Calculated properties

Task: estimate the DFT (r2SCAN) result for a (100)-oriented Fe2NiAs surface in I4/mmm, tetragonal (d_slab = 3.5 Å).
Answer: theoretical bandgap 0.00 eV